According to HSE06, intermetallic Au2Al [Cmc2_1, orthorhombic] has an electronic DOS in a window of about ±0.4 eV centered on the Fermi energy of 0.141 states/eV per atom.

According to r²SCAN, intermetallic LaPd2Au [Pmma, orthorhombic] has a mean atomic volume of 21 Å^3/atom.

According to PBEsol, intermetallic W2Co [I4/mcm, tetragonal] has a formation energy of 0.0 eV/atom.

According to vdW-DF3-opt2, the (100) surface plane of NbCoGe (niobium cobalt germanide) [Pnma, orthorhombic] (9.4 Å thick film) has a WF of 4.9 eV.